With RPBE at r2SCAN's lattice, we obtain for substitutional lithium on the zinc site complexed with substitutional aluminum on the zinc site (LiZn–AlZn) in sphalerite ZnSe (defect charge 0, Cs point symmetry) a mean distance from Li to 4 Se neighbours (for the defect's Li, 64-site cell, one k-point) of 2.435 Å and a mean distance from Al to 4 Se neighbours (for the defect's Al, 64-site cell, one k-point) of 2.410 Å.